formula	case	method	shortest bond from adsorbate N to surface Rh [Å]	N-H bond length within the adsorbate [Å]
NH₂ coadsorbed with acac on Rh(111) (acac preadsorbed at 1.9 nm⁻²)	1.57 nm² cell, acac: acetylacetonate	rev-vdW-DF2	2.06	1.03